Simulation summary

compound  symmetry  method  bulk modulus [GPa]
YCuF6  R-3  r²SCAN  25
Ba2 Ca1 O6 U1  #225  GGA-PBEsol  106